Computed values

At the optB88-vdW//PBE0-D3(BJ) level, the gas-phase reaction cod → cyclo[CH2CH2CHCHCH2CHCHCH] + H (cod: 1,5-cyclooctadiene) (remark: not checked against measurements) shows a reaction enthalpy at 298 K of 341.1 kJ mol⁻¹.